crystal & space group & case & theory & result \\
\hline
Bi4SOSe2Cl4 & Cm & +4.5% uniaxial strain along [001], other dimensions held & LDA & strain-induced change in total energy 6.481 meV per atom; stress along the uniaxial loading direction (positive for tension) 1.660 GPa \\
zinc blende InP & No. 216 & -2.25% (110) biaxial strain, out-of-plane dimension fixed & Vashishta (force field) & strain-induced change in total energy 14.15 meV per atom; average in-plane normal stress (+ tensile, − compressive) -4.215 GPa \\
GaAlB2N4 & R3m & +2% biaxial strain in the (0001) plane, other dimensions held & r²SCAN & strain-induced change in total energy 11.58 meV per atom; average in-plane normal stress (+ tensile, − compressive) 11.11 GPa \\
PNO & No. 9 & +3% (001) biaxial strain, out-of-plane dimension fixed & vdW-DF3-opt2 & strain-induced change in total energy 6.625 meV per atom; average in-plane normal stress (+ tensile, − compressive) 2.900 GPa \\
monoclinic Ga$_2$O$_3$ & - & +2.4% (100) biaxial strain, out-of-plane dimension fixed & PET-OMat-S (machine-learned potential) & strain-induced change in total energy 13.32 meV per atom; average in-plane normal stress (+ tensile, − compressive) 7.633 GPa \\
SnGe$_5$S$_2$Te$_4$ & No. 8 & +2% uniaxial deformation along [100] & PBEsol & strain-induced change in total energy 1.990 meV per atom; stress along the uniaxial loading direction (positive for tension) 1.203 GPa \\
MgSO$_4$ & No. 82 & uniaxially strained by +1% along [001], zero transverse strain & PBEsol & strain-induced change in total energy -0.090 meV per atom; stress along the uniaxial loading direction (positive for tension) 0.233 GPa \\
IrCoGe$_2$ & No. 31 & +1% uniaxial deformation along [010] & PET-MAD-S 1.6 (machine-learned potential) & strain-induced change in total energy 1.143 meV per atom; stress along the uniaxial loading direction (positive for tension) 2.394 GPa \\